Simulation summary

zinc-blende GaAs [F-43m], Ga on As's site next to Ga on As's site, charge 0, spin 1, about Cs symmetry, nucleus: As with 4 Ga at 2.45 to 2.47 Å, 3.98 Å from the atom with the most spin | DD-PBE0 on HSE06 geometries (remark: the ground state is unsure) | quadrupole coupling eQVzz/h of ⁷⁵As -5.70 MHz | net spin on the atom (in its Voronoi cell) 0.051 electrons